First-principles data

We ran RPBE//r2SCAN+rVV10 on the removal of one surface atom as GaBr3(g) on initially bare amorphous InGaZnO4, after adsorbing 7.7 HBr per nm² (1.16 nm² cell) (remark: not checked against measurements; a rebuilt layer, which a real surface needn't reach; an upper bound; one patch of a glass that a learned potential made) and found that its removal energy of the most easily removed site found, with surface species providing any ligands is -0.04 eV. We ran rev-vdW-DF2//r2SCAN+rVV10 on the removal of one surface atom as CuO(g) on Cu(100) surface carrying 11.8 adsorbed oxygen atoms per nm², with no termination before adsorption (1.01 nm² cell) (remark: not checked against measurements; a rebuilt layer, which a real surface needn't reach; an upper bound) and found that its removal energy of the most easily removed site found, with surface species providing any ligands is 5.17 eV. We ran rev-vdW-DF2//r2SCAN+rVV10 on the removal of one surface atom as AlCl3(g) on Cl-covered AlN(10-10) at a coverage of 8.6 Cl atoms/nm², starting from the clean surface (0.93 nm² cell) (remark: not checked against measurements; a rebuilt layer, which a real surface needn't reach; an upper bound) and found that its removal energy of the most easily removed site found, with surface species providing any ligands is 1.18 eV. When the removal of one surface atom as SiBr4(g) on silicon (100)-(2×1) with a single hydrogen on each dimer atom, after 3.4 H per nm² are replaced by bromine (1.18 nm² cell) is calculated with r2SCAN+rVV10 (remark: not checked against measurements; an upper bound), the removal energy of the most easily removed site found, with surface species providing any ligands is 7.03 eV. We ran RPBE//r2SCAN+rVV10 on the removal of one surface atom as AlCl3(g) on initially bare α-Al2O3(0001), after replacing 2.9 O per nm² by 2 Cl each (1.37 nm² cell) (remark: not checked against measurements; an upper bound) and found that its removal energy of the most easily removed site found, with surface species providing any ligands is 3.26 eV. When the removal of one surface atom as GeBr4(g) on Br adsorbed on clean Ge(100)-p(2×2) with tilted dimers, 9.4 atoms/nm² (1.28 nm² cell) is calculated with r2SCAN+rVV10 (remark: not checked against measurements; a rebuilt layer, which a real surface needn't reach; an upper bound), the removal energy of the most easily removed site found, with surface species providing any ligands is 0.42 eV. When the removal of one surface atom as SiCl(g) on Si0.5Ge0.5(100), with OH on each dimer's Si and H on its Ge, on alternate sides of the row, after replacing 3.3 OH per nm² by Cl (1.23 nm² cell) is calculated with rev-vdW-DF2//r2SCAN+rVV10 (remark: not checked against measurements; an upper bound; one random arrangement of the alloy), the removal energy of the most easily removed site found, with surface species providing any ligands is 5.14 eV. We ran RPBE//r2SCAN+rVV10 on the removal of one surface atom as GaF3(g) on GaN(0001) surface with 3/4 ML OH and 1/4 ML H2O atop Ga, after substitution of F for 8.6 OH per nm² (1.05 nm² cell) (remark: not checked against measurements; an upper bound; the polar slab has an unscreened field; the starting surface has a lower form) and found that its removal energy of the most easily removed site found, with surface species providing any ligands is 4.48 eV. When the removal of one surface atom as Ag(g) on Ag(100) surface carrying 12.0 adsorbed bromine atoms per nm², with no termination before adsorption (1.33 nm² cell) is calculated with r2SCAN+rVV10 (remark: not checked against measurements; a rebuilt layer, which a real surface needn't reach; an upper bound), the removal energy of the most easily removed site found, with surface species providing any ligands is 3.04 eV. We ran r2SCAN+rVV10 on the removal of one surface atom as H2O(g) on originally pristine α-quartz SiO2(0001) siloxane surface that has adsorbed 4.9 HCl per square nanometer (1.44 nm² cell) (remark: not checked against measurements; a rebuilt layer, which a real surface needn't reach; an upper bound) and found that its removal energy of the most easily removed site found, with surface species providing any ligands is 1.07 eV. When the removal of one surface atom as HfF4(g) on hydroxylated monoclinic HfO2(-111), with 2.3 terminal OH and 2.3 bridging OH per nm², after adsorbing 6.1 HF per nm² (1.31 nm² cell) is calculated with rev-vdW-DF2//r2SCAN+rVV10 (remark: not checked against measurements; a rebuilt layer, which a real surface needn't reach; an upper bound), the removal energy of the most easily removed site found, with surface species providing any ligands is 5.64 eV. When the removal of one surface atom as SiH4(g) on rearranged form of bare C54-TiSi2(001), after adsorbing 7.7 H per nm² (1.57 nm² cell) is calculated with rev-vdW-DF2//r2SCAN+rVV10 (remark: not checked against measurements; a rebuilt layer, which a real surface needn't reach; an upper bound), the removal energy of the most easily removed site found, with surface species providing any ligands is 1.76 eV. When the removal of one surface atom as W(g) on W(110) surface carrying 4.7 adsorbed hydrogen atoms per nm², with no termination before adsorption (0.85 nm² cell) is calculated with rev-vdW-DF2//r2SCAN+rVV10 (remark: not checked against measurements; an upper bound), the removal energy of the most easily removed site found, with surface species providing any ligands is 10.18 eV. When the removal of one surface atom as SiF4(g) on initially bare β-Si3N4(10-10), after replacing 4.5 N per nm² by 3 F each (1.32 nm² cell) is calculated with HSE06//r2SCAN+rVV10 (remark: not checked against measurements; a rebuilt layer, which a real surface needn't reach; an upper bound), the removal energy of the most easily removed site found, with surface species providing any ligands is 5.36 eV. We ran HSE06//r2SCAN+rVV10 on the removal of one surface atom as PBr3(g) on initially bare InP(110), after adsorbing 2.0 HBr per nm² (1.47 nm² cell) (remark: not checked against measurements; an upper bound) and found that its removal energy of the most easily removed site found, with surface species providing any ligands is 5.45 eV. We ran r2SCAN+rVV10 on the removal of one surface atom as NH3(g) on H-covered TiN(100) at a coverage of 16.8 H atoms/nm², starting from the clean surface (0.71 nm² cell) (remark: not checked against measurements; a rebuilt layer, which a real surface needn't reach; an upper bound) and found that its removal energy of the most easily removed site found, with surface species providing any ligands is 1.54 eV. When the removal of one surface atom as H2O(g) on HF/anatase-TiO2(101) (coverage 1.7 nm⁻², clean starting surface) (1.16 nm² cell) is calculated with HSE06//r2SCAN+rVV10 (remark: not checked against measurements; an upper bound), the removal energy of the most easily removed site found, with surface species providing any ligands is 1.49 eV. We ran r2SCAN+rVV10 on the removal of one surface atom as AlH3(g) on Al(100) surface carrying 25.1 adsorbed hydrogen atoms per nm², with no termination before adsorption (1.27 nm² cell) (remark: not checked against measurements; a rebuilt layer, which a real surface needn't reach; an upper bound) and found that its removal energy of the most easily removed site found, with surface species providing any ligands is 1.84 eV. We ran RPBE//r2SCAN+rVV10 on the removal of one surface atom as Ru(g) on Ru(0001) surface carrying 15.9 adsorbed hydrogen atoms per nm², with no termination before adsorption (0.76 nm² cell) (remark: not checked against measurements; an upper bound) and found that its removal energy of the most easily removed site found, with surface species providing any ligands is 7.54 eV. When the removal of one surface atom as ZnF2(g) on hydroxylated wurtzite ZnO(0001) with 5.6 bridging OH per nm², after adsorbing 7.4 HF per nm² (1.08 nm² cell) is calculated with HSE06//r2SCAN+rVV10 (remark: not checked against measurements; a rebuilt layer, which a real surface needn't reach; an upper bound; the polar slab has an unscreened field), the removal energy of the most easily removed site found, with surface species providing any ligands is 3.22 eV. When the removal of one surface atom as CF4(g) on 4H-SiC(0001), with one H on each top Si atom, after adsorbing 6.1 HF per nm² (0.98 nm² cell) is calculated with r2SCAN+rVV10 (remark: not checked against measurements; a rebuilt layer, which a real surface needn't reach; an upper bound; on the hexagonally stacked one of this polytype's two terraces), the removal energy of the most easily removed site found, with surface species providing any ligands is 10.02 eV. We ran r2SCAN+rVV10 on the removal of one surface atom as MoBr3(g) on Mo(110) surface carrying 14.3 adsorbed bromine atoms per nm², with no termination before adsorption (0.84 nm² cell) (remark: not checked against measurements; a rebuilt layer, which a real surface needn't reach; an upper bound) and found that its removal energy of the most easily removed site found, with surface species providing any ligands is 1.39 eV. We ran HSE06//r2SCAN+rVV10 on the removal of one surface atom as H2O(g) on hydroxylated (111) surface of bixbyite In2O3 with 3.4 bridging OH groups per nm², following adsorption of 3.4 HF per nm² (1.78 nm² cell) (remark: not checked against measurements; a rebuilt layer, which a real surface needn't reach; an upper bound) and found that its removal energy of the most easily removed site found, with surface species providing any ligands is 1.23 eV. When the removal of one surface atom as GaF3(g) on rearranged form of fluorinated β-Ga2O3(010), with terminal F and bridging F, after replacing 0.7 O per nm² by 2 F each (1.37 nm² cell) is calculated with r2SCAN+rVV10 (remark: not checked against measurements; an upper bound), the removal energy of the most easily removed site found, with surface species providing any ligands is 3.90 eV.